When a vacancy of O in monoclinic HfO2 (P21/c) (charge -1, spin 1/2, on the O site with 4 Hf at a mean 2.20 Å, about C1 symmetry, nucleus: O with 4 Hf at 2.12 to 2.24 Å, 3.91 Å from the atom with the most spin) is calculated with DD-PBE0 on HSE06 geometries, the isotropic ¹⁷O hyperfine coupling a is -4.26 MHz, the axial ¹⁷O hyperfine coupling b (A∥ = a + 2b) is -4.04 MHz, the quadrupole coupling eQVzz/h of ¹⁷O is -1.46 MHz and the net spin on the atom (in its Voronoi cell) is 0.056 electrons.
When single Rh atom on suspended single-layer 1T-TiS$_2$ with one V_S in the top face is calculated with RPBE on r²SCAN+rVV10 geometries (remark: the same calculation in r2SCAN+rVV10 missed its lab check), the binding energy (at its deepest site, against the free atom, positive if bound) is 4.27 eV, the energy relative to the free atom (at the transition state for passing through) is -2.72 eV, the energy relative to an adatom on the pristine sheet (at its deepest site) is -0.17 eV and the energy relative to an adatom on the pristine sheet (at the transition state for passing through) is 1.37 eV.
When an O atom (neighbours Ga at 1.84 Å (which has 4 O), Zn at 1.95 Å (5 O), Zn at 2.04 Å (4 O), In at 2.15 Å (6 O)) in In-Ga-Zn oxide (amorphous, 3:1:2 metal atomic ratio) (defect-free, quenched sample 2, rearranged to a lower form, 1 eV broadening, energy scale calibrated to ZnO's measured peak) is calculated with LAK with a full core hole on r²SCAN geometries (remark: such values missed their lab check; a learned potential made the glass), the onset of the O K-edge absorption (where the cross-section reaches 0.25 Mb) is 532.59 eV, the centroid of the O K-edge absorption (over 528 to 548 eV) is 539.01 eV, the peak energy of the O K-edge absorption (1st of 3 peaks) is 534.8 eV, the peak energy of the O K-edge absorption (2nd of 3 peaks) is 539.0 eV and the peak energy of the O K-edge absorption (3rd of 3 peaks) is 544.4 eV.
When the gas-phase dissociative electron attachment e⁻ + SiMe3(nBu) → SiMe2(nBu)⁻ + CH3 is calculated with ωB97M-V//ωB97X-D3(BJ) (remark: not checked against measurements), the thermochemical threshold energy at 0 K is 3.03 eV.
When an O atom (bonded to 1 In and 2 Ga at 1.88 to 2.17 Å) in amorphous InGaO_x (In/Ga = 1/1) (defect-free, quenched sample 1) is calculated with r²SCAN with semicore states (remark: such values missed their lab check; a learned potential made the glass), the quadrupole coupling C_Q of ¹⁷O is 4.40 MHz.
When the reaction N(surface) + 3/2 F2(g) → 3 F(surface) + 1/2 N2(g) on rearranged form of amorphous Si3N4 with F and NH, after replacing 3.4 N per nm² by 3 F each (1.16 nm² cell) is calculated with RPBE//r²SCAN+rVV10 (remark: not checked against measurements; a rebuilt layer, which a real surface needn't reach; its edge-sharing tetrahedra may be unusually reactive; one patch of a glass that a learned potential made), the mean reaction energy (from zero up to this coverage) is -10.59 eV.
When cubic Laves phase LaAl$_2$ is calculated with LAK (remark: not checked against measurements), the product ρλ of resistivity and mean free path (constant mean free path) is 16.8 ×10⁻¹⁶ Ω m².
We ran rev-vdW-DF2 on monolayer WSe2 on a polar monolayer of α-In2Se3-type In2S3 (2×2 on √3×√3 cells, rotated by 30°, the polar layer strained to fit, as the polar layer's dipole switches from away from WSe2 to toward it) (remark: not checked against measurements; rough, as the gap is nearly or fully closed) and found that its change in energy is 1.33 meV/Å² and its change in the mean electrostatic potential at WSe2's atoms relative to the polar layer's is 1.057 V.
When gas-phase HCl activation by Mo(CO)5 through oxidative addition to yield MoHCl(CO)5 is calculated with ωB97X-D3(BJ), the Hirshfeld charge on the Mo in the first reactant is 0.27 e, the Cl-H distance (reacting bond in the second reactant) is 1.28 Å, the Cl-H Mayer bond order (reacting bond in the second reactant) is 0.99 and the Hirshfeld charge on the Cl in the second reactant is -0.13 e.
We ran r²SCAN+rVV10 on SiMe3F adsorbed on bare Si(100), with buckled dimers (p(2×2)) (coverage 0.85 per nm², intact) (remark: at best metastable, as a reacted form is lower in r2SCAN+rVV10) and found that its net Bader charge on the adsorbate is -0.07 e and its vacuum level shift on adsorption is -1.12 eV.
We ran r²SCAN on an In atom (bonded to 5 O; 3.45 Å from the defect) at interstitial H (charge -1; as H on metal; nearest metals In at 1.8 Å, Ga at 2.0 Å, Ga at 2.6 Å, Zn at 2.8 Å and In at 3.4 Å) in In-Ga-Zn oxide (amorphous, 5:1:3 metal atomic ratio) (remark: not checked against measurements; a learned potential made the glass; usually not the lowest form at this charge; without the cell's charged background, about 0.2 eV higher per unit of positive charge; with the core hole its sign may differ) and found that its initial-state In 1s binding-energy shift (relative to its element's mean in the defect-free film) is 0.14 eV and its initial-state In 1s binding-energy shift (relative to the same atom without the defect) is -0.02 eV.
We ran r²SCAN + a Boltzmann size-effect model on Al2CuMg (Cmcm) ((101) top surface, current in that plane and perpendicular to [10-1], single crystal with fully diffuse surfaces) (remark: not checked against measurements; its bulk resistivity comes from a calculation that missed its lab check) and found that its square-wire resistivity at 295 K (5 nm wide) is 35.9 μΩ cm, its square-wire resistivity at 295 K (10 nm wide) is 23.1 μΩ cm and its square-wire resistivity at 295 K (20 nm wide) is 16.0 μΩ cm.
When an isolated neutral Ti–Ir atom pair (lowest electronic state found, relative to the separate atoms) is calculated with scalar-relativistic r²SCAN (remark: not checked against measurements; r2SCAN's free Ti atom has a configuration that isn't the lowest in CCSD(T); lacks spin-orbit coupling, which matters here), the interaction energy (1.6 Å apart) is -1.007 eV and the interaction energy (1.8 Å apart) is -4.672 eV.
We ran r²SCAN + transition-state theory on oxygen vacancy in amorphous gallium–zinc oxide (Ga:Zn atomic ratio 1:2) (156-atom sample no. 3) (remark: a learned potential made the glass; not checked against measurements; corrected for the glass's own relaxation) and found that its log10 of the defect's diffusivity in cm²/s (charge +2, at 100 °C) is -17.8, its log10 of the defect's diffusivity in cm²/s (charge +2, at 200 °C) is -14.3, its log10 of the defect's diffusivity in cm²/s (charge +2, at 300 °C) is -12.1 and its log10 of the defect's diffusivity in cm²/s (charge +2, at 400 °C) is -10.5.
We ran r²SCAN+rVV10 on the intralayer Se interstitial in freestanding monolayer 2H-WSe$_2$ under 2% biaxial tensile strain (remark: the same atoms are lower as another defect; such values missed their lab check) and found that its transition level above valence band (+1/0) is 0.51 eV, its transition level below conduction band (+1/0) is 0.95 eV, its transition level relative to the vacuum level (+1/0) is -4.93 eV, its transition level above valence band (0/-1) is 1.61 eV, its transition level below conduction band (0/-1) is -0.16 eV and its transition level relative to the vacuum level (0/-1) is -3.83 eV.
When PH$_3$ adsorbed on a bare Si$_{0.5}$Ge$_{0.5}$(100) slab, p(2×2), dimers buckled (coverage 0.82 per nm², intact) is calculated with RPBE-D3//r²SCAN+rVV10 (remark: the same calculation in r2SCAN+rVV10 missed its lab check; one random arrangement of the alloy), the adsorption energy (negative if bound) is -1.00 eV.